Q: What does DFT-PBE give for a (010)-oriented monoclinic Cs4NF surface (space group C2/m, no. 12) (film 4.5 angstroms in thickness)?
A: The surface energy is 0.07 J/m².

Q: What does DFT-PBEsol give for a (010)-oriented orthorhombic tungsten iridium oxide WIrO4 surface (space group Cmmm, no. 65) (film 13.4 angstroms in thickness)?
A: The surface energy is 1.04 J/m².

As measured, SiC (phase not stated) has a mean surface energy of 2.8 J/m² (ceramic).
Task: estimate the DFT-PBEsol result for the (10-10) surface plane of hexagonal silicon carbide (SiC) (space group P6_3/mmc, no. 194) (film 9.9 angstroms in thickness).
Answer: surface energy 3.31 J/m²

Q: What does DFT (r2SCAN) give for a (001)-oriented tetragonal TiGeO4 surface (space group P-42_1m, no. 113) (film 5.9 angstroms in thickness) (remark: doubtful: it includes the strain energy of another functional's geometry)?
A: The surface energy is 1.19 J/m².

Q: What does DFT-PBEsol give for the (001) surface of HfTa2Si6 (space group C222) (6.6 Å film)?
A: The surface energy is 2.60 J/m².

Q: What does DFT-PBEsol give for the (110) surface plane of cubic lithium antimonide (Li3Sb) (space group Fm-3m, no. 225) (film 4.6 angstroms in thickness)?
A: The surface energy is 0.58 J/m².

Q: What does DFT-PBEsol give for the (110) surface plane of tetragonal Ru3Ag intermetallic (space group P4/mmm, no. 123) (film 3.8 angstroms in thickness)?
A: The surface energy is 2.58 J/m².

Task: estimate the DFT-PBE result for the (010) surface of Y2GaSn2As (space group Amm2) (6.6 Å film).
Answer: surface energy 0.76 J/m²